When Au on Si's site next to Se on Si's site in diamond cubic Si (Fd-3m) (charge +2, spin 1/2, about Cs symmetry, nucleus: Si with 3 Si at 2.32 to 2.35 Å and 1 Au at 2.41 Å, with the most spin) is calculated with DD-PBE0 on HSE06 geometries (remark: the isotropic part lacks core polarization), the isotropic ²⁹Si hyperfine coupling a is -55.4 MHz and the axial ²⁹Si hyperfine coupling b (A∥ = a + 2b) is -26.9 MHz.